Task: estimate the hybrid DFT (HSE06) result for CaMgHg2Al2 (space group P-3m1) (remark: doubtful: it includes the strain energy of another functional's geometry).
Answer: ΔEf -0.26 eV atom⁻¹

Task: estimate the MACE-MPA-0 (machine-learned potential) result for MnNi6Zn (space group P-6m2) (-2.4% uniaxial strain along [1-100]).
Answer: E_strained − E_unstrained 3.792 meV per atom and σ (uniaxial, tension positive) -4.433 GPa

Q: What does DFT (r2SCAN) give for α-BFO (strained +2.25% in shear between [1-100] and [0001])?
A: The calculated E_gap is 1.84 eV.

Q: What does EAM (force field) give for AlCo3 (space group Pm-3m) (+3% biaxial strain in the (001) plane, other dimensions held)?
A: The E_strained − E_unstrained is 19.27 meV per atom and the average in-plane stress (tensile positive) is 8.921 GPa.

Task: estimate the DFT (LDA) result for NiAl2 (space group C2/m) ((100)-plane biaxial strain: +1.5%, cell clamped out of plane).
Answer: density of states N(E) averaged over approximately EF ± 0.2 eV 0.408 states/eV per atom, E_strained − E_unstrained 5.105 meV per atom and average in-plane stress (tensile positive) 4.051 GPa

Task: estimate the DFT (r2SCAN) result for Mg2Ta2O7 (space group C2/m) (-1.5% [100] uniaxial strain).
Answer: longest Mg–neighbour distance in the first coordination sphere 2.244 Å and mean lateral strain ε_lat 0.718 %

Q: What does SevenNet-l3i5 (machine-learned potential) give for Mn3Pt2PdNi6 (space group Pmm2)?
A: The lowest zone-center optical phonon frequency (negative if imaginary) is 65.27 cm^-1.

Task: estimate the WC result for NiGaO3 (space group P63/mmc) (on the lattice of MnGaO3).
Answer: total magnetic moment per atom 0.20 μB/atom